DFT results

Crystal & System & Method & Remark & Energy difference between substitutional O and the most stable state of O there [eV] & Interstitial oxygen energy relative to the most stable oxygen state there [eV] \\
\hline
O migration along the Ti-terminated Al(111)/TiN(111) coincidence interface & 13:12 coincidence cell, rotation angle 16.1°, TiN strained by -1.7% and -1.7% & RPBE & the same calculation in r2SCAN missed its lab check; an idealized interface & 0.34 & 0.00 \\